DFT results

1. amorphous Ga-Zn-O with Ga:Zn = 1:5, Zn atom (bonded to 4 O at 1.94 to 2.13 Å) (the higher in coupling of 2 such), defect-free, quenched sample 3: DFT-r2SCAN (remark: such values missed their lab check; a learned potential made the glass) quadrupole coupling C_Q of ⁶⁷Zn 39.0 MHz, field-gradient asymmetry η 0.46